First-principles data

r2SCAN+rVV10 run on otherwise clean (110)-oriented InSb surface, reaction PH3(g) + CH3* → PH2* + CH4(g) (exchange with a surface group; the molecule's H atom bonds to the surface group's C atom, and the rest of the molecule stays on the surface) at a surface In atom, H bonded to a neighbouring Sb, A = 1.80 nm² per cell finished: H-C distance at the transition state (a bond that the reaction forms) = 1.45 Å, P-H distance at the transition state (a bond that the reaction breaks) = 1.75 Å, In-C distance at the transition state (a bond that the reaction breaks) = 2.40 Å, lower bound on the transition state's imaginary frequency = 1260 cm-1
r2SCAN+rVV10 run on α-cristobalite SiO2(101) with 2.4 OSiMe3 and 2.4 OH per nm², reaction O-H* + ZnEt2 → O-ZnEt* + C2H6 (first ligand exchange), simulation box cross-sectional area: 1.63 nm2 finished: H-C distance at the transition state (a bond that the reaction forms) = 1.42 Å, Zn-O distance at the transition state (a bond that the reaction forms) = 2.13 Å, O-H distance at the transition state (a bond that the reaction breaks) = 1.25 Å, Zn-C distance at the transition state (a bond that the reaction breaks) = 2.10 Å, lower bound on the transition state's imaginary frequency = 1233 cm-1
r2SCAN+rVV10 run on (0001) face of β-Si3N4 bearing 6.0 NH2 and 6.0 NH per 100 Å², reaction N-H* + N-AlMe(OiPr)* → (N)2Al(OiPr)* + CH4 (later ligand exchange; following N-H* + AlMe2(OiPr) → N-AlMe(OiPr)* + CH4; the grafted Al is bonded to one N and two NH2 of the surface), simulation box cross-sectional area: 1.50 nm2 (remark: other bonds change too) finished: H-C distance at the transition state (a bond that the reaction forms) = 1.39 Å, Al-N distance at the transition state (a bond that the reaction forms) = 1.86 Å, N-H distance at the transition state (a bond that the reaction breaks) = 1.35 Å, Al-C distance at the transition state (a bond that the reaction breaks) = 2.14 Å, lower bound on the transition state's imaginary frequency = 1110 cm-1
r2SCAN+rVV10 run on hydroxylated m-ZrO2(-111) (4.5 bridging OH nm⁻²), reaction O-H* + MgCp2 → O-Mg(C5H5)* + CpH (first ligand exchange), simulation box cross-sectional area: 1.33 nm2 finished: H-C distance at the transition state (a bond that the reaction forms) = 1.31 Å, Mg-O distance at the transition state (a bond that the reaction forms) = 2.00 Å, O-H distance at the transition state (a bond that the reaction breaks) = 1.36 Å, Mg-C distance at the transition state (a bond that the reaction breaks, shortest of 5) = 2.69 Å, Mg-C distance at the transition state (a bond that the reaction breaks, longest of 5) = 3.81 Å, lower bound on the transition state's imaginary frequency = 942 cm-1